Q: What does HSE06-D3(BJ)//r2SCAN+rVV10 give for the reaction NH3(g) + CH3* → NH2* + CH4(g) (exchange with a surface group; the molecule's H atom bonds to the surface group's C atom, and the rest of the molecule stays on the surface) at a surface Ga atom on GaN(0001) under −1.5% lateral strain with an adlayer of hydrogen outside the reaction site (H on three top atoms in four, a neighbouring Ga bears H, 1.02 nm² cell) (remark: not checked against measurements)?
A: The adsorption energy before reaction (negative if bound) is -1.96 eV, the reaction energy (from the separated reactants to the separated products) is -0.75 eV and the reaction energy (from the separated reactants to the adsorbed products, before desorption) is -0.61 eV.

Q: What does HSE06-D3(BJ)//r2SCAN+rVV10 give for the reaction SnH4(g) → SnH3* + H* (dissociative adsorption; SnH3 goes to the Ge rest atom and H to the Ge adatom) at an adatom and the nearest rest atom (bare Ge and bare Ge) on bare Ge(111)-(2×2) surface with adatoms (1.66 nm² cell) (remark: not checked against measurements)?
A: The adsorption energy before reaction (negative if bound) is -0.46 eV and the reaction energy (from the separated reactants to the product) is -1.52 eV.

Task: estimate the ωB97M-V//r2SCAN+rVV10 result for the ligand transfer F* + AlF(CH3)2 → CH3* + AlF2(CH3), which hands CH3 to a top Li atom (originally bonded to 5 F) on LiF(100) (1.18 nm² cell) (remark: not checked against measurements).
Answer: adsorption energy before reaction (negative if bound) -1.50 eV and reaction energy (from the separated reactants to the separated products) 1.59 eV

Q: What does rev-vdW-DF2//r2SCAN+rVV10 give for the etch step (*N)SiF3 + HCl(g) → *NH + SiClF3(g) (HCl breaking the last Si-N back bond; once the site has reacted with 2 HF) on amorphous Si3N4 with 4.3 NH2 and 4.3 NH per nm² (at the Si that starts bonded to F at 1.58, F at 1.58, F at 1.58 and N at 1.67 Å, whose 1.67 Å bond breaks, 1.16 nm² cell) (remark: not checked against measurements; a proton is already shared or passed in the adsorbed state; one patch of a glass that a learned potential made; one site of one small amorphous model; the surface is metastable, as it has a lower form)?
A: The adsorption energy before reaction (negative if bound) is -1.02 eV.

Task: estimate the HSE06-D3(BJ)//r2SCAN+rVV10 result for the reaction O-H* + Ge2H6 → O-GeH3* + GeH4 (first ligand exchange; GeH3 = germyl) on (101) surface of α-cristobalite SiO2 with 4.9 Q³ silanols per nm² (1.63 nm² cell) (remark: not checked against measurements).
Answer: adsorption energy before reaction (negative if bound) -0.45 eV, reaction energy (from the separated reactants to the separated products) 0.00 eV, reaction energy (from the separated reactants to the separated products, at the best site found) -0.06 eV, reaction energy (from the separated reactants to the adsorbed products, before desorption) -0.29 eV and desorption energy of the gaseous product 0.29 eV

Q: What does rev-vdW-DF2//r2SCAN+rVV10 give for the reaction Sb(CH3)3(g) → Sb(CH3)2* + CH3* (dissociative adsorption) at two atoms of one trimer (bare As and bare As) on InAs (111)B (clean, 2x2 reconstruction) (1.92 nm² cell) (remark: not checked against measurements)?
A: The adsorption energy before reaction (negative if bound) is -0.51 eV and the reaction energy (from the separated reactants to the product, at the best site found) is -0.62 eV.

Task: estimate the rev-vdW-DF2//r2SCAN+rVV10 result for the etch step *GaBr + HBr(g) → *GaBr-Br + H (on 1 As), where Br is shared with Ga (HBr splitting its H-Br bond; once the site has reacted with 1 HBr) on bare GaAs(110) (1.35 nm² cell) (remark: not checked against measurements).
Answer: adsorption energy before reaction (negative if bound) -0.71 eV and reaction energy (from the separated reactants to the product) -0.54 eV

Task: estimate the RPBE//r2SCAN+rVV10 result for the reaction O-H* + WCl5 → O-WCl4* + HCl (first ligand exchange) on hydroxylated monoclinic HfO2(-111) with 2.3×10¹⁴ cm⁻² terminal and 2.3×10¹⁴ cm⁻² bridging OH groups (1.31 nm² cell) (remark: not checked against measurements; other bonds change too).
Answer: adsorption energy before reaction (negative if bound) -1.34 eV

Task: estimate the r2SCAN+rVV10 result for the reaction Te(C2H5)2(g) → TeC2H5* + C2H5* (dissociative adsorption; TeC2H5 goes to the In atom and C2H5 to the P atom) at two bonded surface atoms (bare In and bare P) on adsorbate-free InP(110) (1.47 nm² cell) (remark: not checked against measurements).
Answer: adsorption energy before reaction (negative if bound) -1.45 eV and reaction energy (from the separated reactants to the product) -1.80 eV

Q: What does HSE06-D3(BJ)//r2SCAN+rVV10 with a CCSD(T) cluster correction give for the etch step (*Si)Si(OH)3 + HF(g) → *SiH + SiF(OH)3(g) (HF breaking the last Si-Si back bond; once the site has reacted with 2 H2O) on Si(110), with one H on each top Si atom (1.25 nm² cell) (remark: not checked against measurements)?
A: The adsorption energy before reaction (negative if bound) is -0.42 eV.

Task: estimate the r2SCAN+rVV10 result for the etch step H(g) → H (on the site's neighbour Si), with none of the surface's bonds parted (the first reaction of H• near the Si-Si back bond of (*Si)2SiCl2; once the site has reacted with 1 Cl2) on Cl/Si0.5Ge0.5(100)-(2×1) at a coverage of one Cl on each dimer atom (near the site: one Si that starts bonded to Si at 2.33, Si at 2.35, Si at 2.35 and Ge at 2.41 Å, 1.22 nm² cell) (remark: not checked against measurements; includes the strain of a crowded layer; one random arrangement of the alloy).
Answer: adsorption energy before reaction (negative if bound) -0.07 eV and reaction energy (from the separated reactants to the product) -0.83 eV

Q: What does rev-vdW-DF2//r2SCAN+rVV10 give for the reaction O-H* + AlMe3 → O-AlMe2* + CH4 (first ligand exchange) on hydroxylated wurtzite ZnO(10-10), with 3.0 terminal OH, 3.0 bridging OH and 3.0 H2O per nm² (1.34 nm² cell) (remark: not checked against measurements)?
A: The adsorption energy before reaction (negative if bound) is -1.28 eV, the reaction energy (from the separated reactants to the separated products) is -2.85 eV, the reaction energy (from the separated reactants to the adsorbed products, before desorption) is -3.03 eV and the desorption energy of the gaseous product is 0.18 eV.